Within RPBE at r2SCAN's lattice, a complex of a Sc-on-Hf substitution and a N-on-O substitution in HfZrO4 (HZO) (space group No. 7) (orthorhombic (polar), (001) planes occupied alternately by Hf and Zr, defect charge +1, O site with CN = 3, C1 local symmetry) is found to have a bond length N-O (at the defect) of 1.404 Å. Within RPBE at r2SCAN's lattice, a complex of a Zn-on-In substitution and a N-on-O substitution in bixbyite indium(III) oxide (charge state +2, C1 symmetry) is found to have a bond length N-O (at the defect) of 1.272 Å. Within HSE06 at r2SCAN's lattice, Mg on Al's site next to N on O's site in alpha-Al2O3 (space group R-3c) (charge +1, C1 symmetry) is found to have a bond length N-O (at the defect) of 1.415 Å and a mean distance from Mg to 2 O neighbours (for the defect's Mg) of 1.886 Å. N on O's site next to Na on Zn's site in wurtzite ZnO (space group P63mc) (charge +2, C1 symmetry) was studied in HSE06 at r2SCAN's lattice, where its bond length N-O (at the defect) equals 1.239 Å.